r²SCAN run on mercury zinc sulfide Hg2ZnS3 (Cmc21, #36) finished: Hg rms displacement from equilibrium along a, ⟨u_a²⟩^(1/2), at 298 K = 0.165 Å, rms displacement of Hg along the b axis at 298 K = 0.167 Å, √⟨u_c²⟩ of Hg at 298 K = 0.171 Å, Zn rms displacement from equilibrium along a, ⟨u_a²⟩^(1/2), at 298 K = 0.121 Å, rms displacement of Zn along the b axis at 298 K = 0.119 Å, √⟨u_c²⟩ of Zn at 298 K = 0.119 Å
r²SCAN run on Ba6IrPt2Au intermetallic (R3, #146), 197Au Mössbauer effect finished: Au quadrupole splitting = -0.85 mm/s, Au-site V_zz = -8.05 ×10²¹ V/m², Au-site field-gradient asymmetry parameter = 0.00
r²SCAN+rVV10 shifted to the HSE06 gap run on ordered ZrI1.5Br1.5 (P-62m, #189) finished: α at 589 nm (direct transitions only) = 20 per μm
r²SCAN run on amorphous SiO2/largely crystalline HfO2 with a layer of P-Ti oxide containing 75% P and 25% Ti (remark: a learned potential made the glass) finished: ΔV_th = -0.419 V, change in thickness on adding the layer = 3.597 Å, per-cation energy referenced to the corresponding crystalline oxide = -0.525 eV